Simulation summary

formula & symmetry & method & result \\
\hline
Zr2CrNi9 & P4/mmm & r²SCAN & reflectance (λ = 450 nm) 63 %; reflectance (λ = 550 nm) 63 %; reflectance (λ = 633 nm) 63 %; reflectance (λ = 650 nm) 63 % \\
orthorhombic MgMnGeO₄ & Imma, #74 & r2SCAN+U & electron m* (∥ b) 0.33 mₑ; m_e*[001] 0.37 mₑ; conduction-band effective mass along a 0.38 mₑ \\
monoclinic BiBrCl₄ & C2/c, #15 & r2SCAN + spin-orbit coupling & SOC-induced valence-band spin splitting 0.00 meV; valence-band spin-splitting coefficient α 0.00 eV Å; magnitude of the conduction-band spin splitting 0.00 meV; CB spin-splitting coefficient α 0.00 eV Å \\
monoclinic RbCrP₂O₅S₂ & C2, #5 & r²SCAN & n(O 2p) per atom summed over filled states 4.9; centre of gravity of the occupied O 2p states with respect to the top of the valence band -4.22 eV; n(S 3p) per atom summed over filled states 4.6; centre of gravity of the occupied S 3p states with respect to the top of the valence band -1.95 eV \\
rhombohedral YTa₂Co₉ intermetallic & R3̄m, #166 & r²SCAN & n(Y 4d) per atom summed over filled states 2.4; Y 4d-band center vs. E_F (occupied states) -2.93 eV; n(Ta 5d) per atom summed over filled states 4.1; Ta 5d-band center vs. E_F (occupied states) -2.51 eV; n(Co 3d) per atom summed over filled states 7.7; Co 3d-band center vs. E_F (occupied states) -2.78 eV \\
Rb2Mg(TeO3)2 & R-3m & r2SCAN shifted to the HSE06 gap & static index of refraction (electronic only) 1.83; electronic dielectric constant 3.34; refractive index at a wavelength of 589 nm 1.87; double refraction at long wavelengths 0.162; birefringence Δn at 589 nm 0.182; Abbe number 30 \\
TiRuPtCu & Pmmm & r²SCAN & formation energy per atom -0.53 eV atom⁻¹ \\
monoclinic CoNi₄Pt₃ intermetallic & C2/m, #12 & r²SCAN & electronic DOS at the Fermi energy 0.71 per eV per atom \\
triclinic C₃₀H₂₄F₆N₈O₈S₂Zn & P1̄, #2 & r2SCAN+rVV10 & n(N 2p) per atom summed over filled states 3.6; centre of gravity of the occupied N 2p states with respect to the top of the valence band -4.86 eV; n(H 1s) per atom summed over filled states 0.6; centre of gravity of the occupied H 1s states with respect to the top of the valence band -5.90 eV; n(S 3p) per atom summed over filled states 1.4; centre of gravity of the occupied S 3p states with respect to the top of the valence band -6.92 eV \\
monoclinic K₃NpSi₂O₈ & C2/m, #12 & r²SCAN & m_h* (∥ b) 6.4 mₑ; hole effective mass along the a axis 17 mₑ \\
cubic Ti₄Ir₇Sn₆ intermetallic & Im3̄m, #229 & r²SCAN & Drude plasma energy ħΩ_p 1.15 eV; RMS Fermi velocity 1.60 ×10⁵ m/s; ρ·λ 64.8 ×10⁻¹⁶ Ω m²; current spin polarization 90 % \\
trigonal LaScCu₂Ge₂ (lanthanum scandium copper germanide) & P3̄m1, #164 & r²SCAN & absorption cross section per particle volume (C_abs/V) for a small sphere immersed in water, 400 to 700 nm 15 μm²/μm³; absorption cross section per particle volume (C_abs/V) for a small sphere immersed in water, 700 to 1350 nm 5.7 μm²/μm³ \\